Simulation summary

formula	symmetry	case	theory	remark	E_surf [J/m^2]
orthorhombic BeGeN₂	Pna2₁, No. 33	(010)-oriented surface, 14.8 Å thick layer	PBEsol	-	2.09
tetragonal RuRhPt₂Al₄	P4mm, No. 99	(110)-oriented surface, 10.9 Å thick layer	r²SCAN+SOC	doubtful: it includes the strain energy of another functional's geometry	1.60
rhombohedral CuGeAsSe	R3m, No. 160	(11-20)-oriented surface, 7.9 Å thick layer	r²SCAN	-	0.55
monoclinic Ni₃Cu₄	C2/m, No. 12	(001)-oriented surface, 10.4 Å thick layer	r²SCAN	-	2.10